Calculated properties

As-doped wurtzite Al₀.₆₇Sc₀.₃₃N (2.08% anion substitution) (stress-free, single Al₃₂Sc₁₆N₄₇As special quasirandom structure, collective polarization reversal through the hexagonal-BN-like intermediate) was studied in r2SCAN+rVV10 (remark: this method missed its lab check; real films switch at far lower fields), where its intrinsic coercive field from the maximum slope of the switching path, forward equals 15.1 MV/cm and its backward-switching intrinsic E_c, from the steepest gradient of the energy–polarization path equals 14.5 MV/cm.
Within DFT-LDA, vacancy-compensated Mg-doped Pca2₁ Hf₀.₅Zr₀.₅O₂, Mg on 6.25% of cation sites and vacancies on 3.12% of O sites ((111)-oriented film at 0% epitaxial strain, biaxial, one Hf₁₅Zr₁₅Mg₂O₆₂ special quasirandom structure, uniform switching through the t-phase) (remark: the same calculation in r2SCAN+rVV10 missed its lab check; the tetragonal structure is distorted; real films switch at far lower fields) is found to have an intrinsic coercive field from the maximum slope of the switching path, forward of 9.0 MV/cm and a backward-switching intrinsic E_c, from the steepest gradient of the energy–polarization path of 7.9 MV/cm.
Within r2SCAN+rVV10, wurtzite ZnO doped with Zr (2.08% of cation sites), charge-compensated by cation vacancies (2.08% of cation sites) (stress-free, single Zn₄₆ZrO₄₈ special quasirandom structure, collective polarization reversal through the hexagonal-BN-like intermediate) (remark: this method missed its lab check; real films switch at far lower fields) is found to have an intrinsic coercive field from the maximum slope of the switching path, forward of 13.8 MV/cm and a backward-switching intrinsic E_c, from the steepest gradient of the energy–polarization path of 14.3 MV/cm.
N,F-codoped polar orthorhombic HfO₂ (Pca2_1) with N on 1.56% and F on 1.56% of the anion sites (mechanically free, Hf₃₂O₆₂NF cell, homogeneous polarization reversal along the pathway through the tetragonal polymorph) was studied in DFT-LDA (remark: the same calculation in r2SCAN+rVV10 missed its lab check; real films switch at far lower fields), where its intrinsic coercive field from the maximum slope of the switching path, forward equals 19.0 MV/cm and its backward-switching intrinsic E_c, from the steepest gradient of the energy–polarization path equals 17.8 MV/cm.
Within DFT-LDA, Ce-alloyed polar Pca2₁ Hf₀.₅Zr₀.₅O₂ with Ce on 12.5% of cation sites (biaxially strained (+2%) (001) film, single Hf₁₄Zr₁₄Ce₄O₆₄ SQS, coherent polarization reversal by exchange of the polar and nonpolar spacer layers) (remark: the same calculation in r2SCAN+rVV10 missed its lab check; real films switch at far lower fields) is found to have an intrinsic coercive field from the maximum slope of the switching path, forward of 16.2 MV/cm and a backward-switching intrinsic E_c, from the steepest gradient of the energy–polarization path of 18.2 MV/cm.
Within r2SCAN meta-GGA, vacancy-compensated Gd-doped Pca2₁ Hf₀.₇₅Zr₀.₂₅O₂, Gd on 6.25% of cation sites and vacancies on 1.56% of O sites (σ = 0, Hf₂₃Zr₇Gd₂O₆₃ SQS (one configuration), homogeneous P reversal through Pbcm, O anions traversing the metal planes) (remark: the same calculation in r2SCAN+rVV10 missed its lab check; real films switch at far lower fields) is found to have an intrinsic coercive field from the maximum slope of the switching path, forward of 18.6 MV/cm and a backward-switching intrinsic E_c, from the steepest gradient of the energy–polarization path of 17.9 MV/cm.
Within r2SCAN meta-GGA, wurtzite Al₀.₇₅Sc₀.₂₅N doped with Hf (6.25% of cation sites), charge-compensated by cation vacancies (2.08% of cation sites) (biaxially strained (-3%) (0001) film, single Al₃₂Sc₁₂Hf₃N₄₈ SQS, coherent polarization reversal through the layered hexagonal phase) (remark: the same calculation in r2SCAN+rVV10 missed its lab check; real films switch at far lower fields) is found to have an intrinsic coercive field from the maximum slope of the switching path, forward of 32.8 MV/cm and a backward-switching intrinsic E_c, from the steepest gradient of the energy–polarization path of 33.3 MV/cm.
Within r2SCAN meta-GGA, Ti-alloyed polar Pca2₁ ZrO₂ with Ti on 12.5% of cation sites ((111)-oriented film at +2% epitaxial strain, biaxial, one Zr₂₈Ti₄O₆₄ special quasirandom structure, uniform switching through the t-phase) (remark: the same calculation in r2SCAN+rVV10 missed its lab check; the polar phase is strongly distorted; real films switch at far lower fields) is found to have an intrinsic coercive field from the maximum slope of the switching path, forward of 5.8 MV/cm and a backward-switching intrinsic E_c, from the steepest gradient of the energy–polarization path of 3.9 MV/cm.
Within DFT-LDA, polar orthorhombic HfO₂ (No. 29) with La on 12.5% of cation sites, filling adjacent cation planes perpendicular to the b axis one after another, and compensating vacancies on 3.12% of O sites (polar–spacer layer exchange pathway, uniform ferroelectric switching in a Hf₂₈La₄O₆₂ supercell at zero stress) (remark: the same calculation in r2SCAN+rVV10 missed its lab check; real films switch at far lower fields) is found to have an intrinsic coercive field from the maximum slope of the switching path, forward of 12.1 MV/cm and a backward-switching intrinsic E_c, from the steepest gradient of the energy–polarization path of 8.3 MV/cm.
Within r2SCAN+rVV10, Pca2₁ HfO₂ with Y on 9.38% and V on 9.38% of the cation sites (fully relaxed at zero stress, one Hf₂₆Y₃V₃O₆₄ special quasirandom structure, uniform switching path that exchanges the polar and spacer layers) (remark: this method missed its lab check; another path to the same state is lower; real films switch at far lower fields) is found to have an intrinsic coercive field from the maximum slope of the switching path, forward of 9.9 MV/cm and a backward-switching intrinsic E_c, from the steepest gradient of the energy–polarization path of 7.7 MV/cm.
vacancy-compensated Al-doped Pca2₁ HfO₂, Al on 12.5% of cation sites and vacancies on 3.12% of O sites ((111) epitaxial film, biaxial strain of 0%, alloy modelled by one Hf₂₈Al₄O₆₂ SQS, spatially uniform switching by oxygen transit through the metal planes, via Pbcm) was studied in DFT-LDA (remark: the same calculation in r2SCAN+rVV10 missed its lab check; a more distorted form of the stress-free polar phase is lower; real films switch at far lower fields), where its intrinsic coercive field from the maximum slope of the switching path, forward equals 18.9 MV/cm and its backward-switching intrinsic E_c, from the steepest gradient of the energy–polarization path equals 18.6 MV/cm.
Within DFT-LDA, Hf₀.₅Zr₀.₅O₂ in space group Pca2₁ (No. 29) ((011) epitaxial film, biaxial strain of +3%, alloy modelled by one Hf₁₆Zr₁₆O₆₄ SQS, spatially uniform switching by oxygen transit through the metal planes, via Pbcm) (remark: the same calculation in r2SCAN+rVV10 missed its lab check; real films switch at far lower fields) is found to have an intrinsic coercive field from the maximum slope of the switching path, forward of 14.7 MV/cm and a backward-switching intrinsic E_c, from the steepest gradient of the energy–polarization path of 15.2 MV/cm.